First-principles data

| formula | space group | case | method | remark | result |
|---|---|---|---|---|---|
| YPt3Ge | P4mm | - | HSE06 hybrid DFT | - | D(E) averaged from about 0.2 eV below to about 0.2 eV above E_F 0.336 states/eV per atom; Hill-averaged shear modulus G_H 55.86 GPa; Young's modulus E in the Hill approximation 147.3 GPa; second-order elastic constant C11 215.3 GPa; second-order elastic constant C12 105.1 GPa; second-order elastic constant C13 91.60 GPa |
| VTl2F4 | I4/mmm | -2% biaxial strain in the (110) plane | PET-OMat-S (machine-learned potential) | - | volume per atom 18 Å3/atom |
| In3Ga4P6As | R3m | +3% biaxial strain in the (0001) plane | DFT-LDA | - | reciprocal of the direction-averaged inverse hole effective mass 0.345 m_0 |
| Rb2KAu3Bi2 | R-3m | - | DFT (PBEsol) | - | volume per atom 32 Å3/atom |
| Si13C | Imm2 | at 15 GPa | r2SCAN meta-GGA | - | lattice parameter a 3.576 Å; cell length b 25.44 Å; c-axis length 5.069 Å; calculated density 2.716 g/cc; mean nearest-neighbour distance 2.148 Å; d_min(Si–first shell) 1.872 Å |
| Au2CdSiS3Te | Cm | - | r2SCAN meta-GGA | doubtful: it includes the strain energy of another functional's geometry | formation energy from the elements -0.3 eV atom⁻¹ |
| Pt5Au | Cmmm | - | TM | - | formation energy from the elements 0.0 eV atom⁻¹ |
| CaTiCl6 | R-3m | - | HSE06 hybrid DFT | - | volume per atom 38 Å3/atom |
| Hf2RuPdAs2 | I-42d | - | DFT (PBEsol) | - | calculated minimum direct band gap 0.264 eV |
| Zr2ZnAl | P4/mmm | - | SOGGA | - | formation energy from the elements -0.4 eV atom⁻¹ |
| H2Ca2O3 | P-3m1 | - | HSE06 hybrid DFT | - | electron effective mass m* 0.50 m_0 |
| AlSiGe2C3N | Pm | - | DFT-LDA | - | electron effective mass m* 0.37 m_0 |